DFT results

Within r2SCAN meta-GGA, Al5Co2Ti4 (P2/m) is found to have a net magnetic moment of 0.00 μB/atom.

The 193Ir Mössbauer spectrum of Pd2IrMg8 (Immm) was studied in r2SCAN meta-GGA, where its isomer shift against Ir metal (Ir) equals 0.36 mm/s.

InTiMoO6 (P42nm) was studied in r²SCAN+U, where its energy above hull equals 30 meV/atom and its density equals 5.70 g/cm³.

KAt (potassium astatide) (Fm-3m) was studied in r²SCAN shifted to the HSE06 gap with spin–orbit coupling, where its onset of direct absorption at 10 per μm equals 4.36 eV, its direct absorption at 589 nm equals 0.00 per μm and its efficiency of an ideal solar cell 0.5 μm thick by direct absorption equals 3.3 %.